Computed values

Formula & Symmetry & Method & Result \\
\hline
AcCl$_{2}$NaO & P4/nmm & r2SCAN meta-GGA & distance to the next valence band 0.00 eV \\
Ta$_{9}$Te$_{8}$ & P1 & r2SCAN meta-GGA & mean Bader basin volume (Ta) 16.8 Å³; mean Bader basin volume (Te) 32.1 Å³ \\